B$_4$MoV$_2$(100) slab (Immm), 7.5 Å thick layer
functional: r²SCAN+SOC
vacuum work function: 4.68 eV

YMnCo4 (F-43m), Re substituting for Mn, 1 in 4
functional: rev-vdW-DF2
near-Fermi-level density of states (DOS, window half-width ≈ 0.4 eV): 1.258 states/eV per atom
spin polarisation near the Fermi level: -47.77 %
highest spin magnetic moment among all atomic sites: 3.582 μB

GaTi$_2$ (I4/mmm), Al replacing Ga (AlGa), 1-in-9 replacement
functional: BEEF-vdW
remark: doubtful: it includes the strain energy of another functional's geometry
substitution energy: 0.19 eV

Co$_8$MoTaTi$_2$ (Pmm2), vanadium replacing Ti (next to 12 Co, 2 Ta and 2 Ti), 1-in-4 replacement
functional: r2SCAN meta-GGA
remark: doubtful
near-Fermi-level density of states (DOS, window half-width ≈ 0.4 eV): 1.024 states/eV per atom
spin polarisation near the Fermi level: -17.26 %
total magnetic moment per cell: 25.75 μB
highest spin magnetic moment among all atomic sites: 1.641 μB

Cu8Ge (I4/mmm), (100) surface, 11.4 Å film
functional: PET-OMat-S (machine-learned potential)
specific surface energy: 1.55 J m⁻²

Ba4AsSe2 (Cmcm), (110) surface, 8.7 Å film
functional: DFT-LDA
remark: doubtful: it includes the strain energy of another functional's geometry
specific surface energy: 0.67 J m⁻²

ordered HgSe$_{0.6}$Te$_{0.4}$(100) slab (Imm2), 8.9 Å thick layer
functional: optPBE-vdW
remark: doubtful: the cells may differ in a second way, such as a distortion that only some of them made, so their differences needn't come from the stated change
calculated direct gap E$_g$,dir: 0.622 eV

Ge$_2$Ni$_2$Yb (I4/mmm)
functional: MS-B86bl
near-Fermi-level density of states (DOS, window half-width ≈ 0.4 eV): 0.632 states/eV per atom

monoclinic TaTe$_2$ (C2/m), Bi replacing Te (BiTe) (site 3 of 3), 1-in-18 replacement
functional: PET-OMat-S (machine-learned potential)
remark: doubtful: it includes the strain energy of another functional's geometry
substitution energy: 1.29 eV

As$_4$La$_2$NiRh$_3$ (P$\bar{4}$m2)
functional: DFT-LDA
E$_f$: -0.95 eV atom⁻¹

D024 Pd$_3$Ti, Hf replacing Ti (HfTi) (site 1 of 2), 1-in-12 replacement
functional: r2SCAN meta-GGA
a-axis lattice constant: 5.516 Å
cell parameter along the c axis: 9.015 Å
mean dopant-site bond length (CN = 12): 2.786 Å
relative variation of the volume per atom: 0.621 %

HfS$_2$SnTe$_2$ (P$\bar{3}$m1), I replacing S (IS), 1-in-8 replacement
functional: PET-MAD-S 1.6 (machine-learned potential)
remark: doubtful: it includes the strain energy of another functional's geometry
substitution energy: 0.38 eV